First-principles data

According to WC, MnFeCo2 in P4mm (-0.5% uniaxial strain along [100]) (remark: doubtful) has a volume of 10 Å³ per atom.